Calculated properties

HSEsol gives a nanosheet of HfTaS2Se2 (Cm, monoclinic) (2 layers) (remark: doubtful) a work function of 5.0 eV. PBEsol predicts that a (001) film of Ca8Mg2Rh (about 13 Å thick (on the ordered crystal's own axes), with Sr for the outermost Ca) has a work function of 2.7 eV. optB88-vdW gives the YPt2Al(11-20) surface (R-3m, rhombohedral) (6.5 Å film) a work function of 3.9 eV. TM gives the ScIrAl2(001) surface (Cmcm, orthorhombic) (7.0 Å film) a work function of 4.0 eV. PBEsol predicts that a (10-10)-cut slab of WCr2 (about 8 Å thick, with Mo for the outermost Cr) has a work function of 4.5 eV. r2SCAN gives the V2NiSi2(001) surface (C2/m, monoclinic) (15.2 Å film) a work function of 4.3 eV. LDA gives a (11-20)-cut slab of SrRh2Zn (about 11 Å thick (on the ordered crystal's own axes), with Ru for the outermost Rh) a work function of 3.5 eV. vdW-DF3-opt1 gives the Sr2CaIr(010) surface (Pnma, orthorhombic) (9.7 Å film) (remark: doubtful: the k-mesh, or the interpolation on it, may be too coarse) a work function of 2.7 eV. SOGGA predicts that the (100) surface of SrV3O8 (C2/m) (12.9 Å film) has a work function of 4.9 eV. r2SCAN predicts that the Mg7InSn2(100) surface (I4/mmm, tetragonal) (9.6 Å film) has a work function of 3.6 eV. r2SCAN gives the Zr3TiAs4(11-20) surface (P3m1, trigonal) (5.6 Å film) a work function of 4.1 eV. BEEF-vdW gives the Fe4Pt3Pd2(001) surface (C2/m, monoclinic) (7.7 Å film) a work function of 5.0 eV.